{"formula": "CsMnFeTe3", "sg": "C2221", "xc": "r2SCAN+rVV10", "calculated density [g/cm³]": 5.33, "decomposition energy ΔEd (compound minus competing phases) [meV per atom]": 70, "cohesive energy (E_coh) [eV per atom]": 3.38}
{"formula": "Al2 Ge1 Ni1 O6", "sg": "No. 146", "xc": "r2SCAN+U", "remark": "the magnetic order is undecided", "maximum local magnetic moment [Bohr magnetons]": 1.68, "saturation magnetization [T]": 0.26, "lowest energy among non-FM spin configurations, referenced to FM [meV per magnetic atom]": 0.0}